DFT results

- MgBeSc2O5 (P2/m): PBE mass density 3.43 g/cc, energy relative to the most stable decomposition products 58 meV atom⁻¹, E_coh per atom 6.35 eV atom⁻¹